At the DSH level, BaCdH2O2At2 in Cm shows a calculated band gap of 3.95 eV.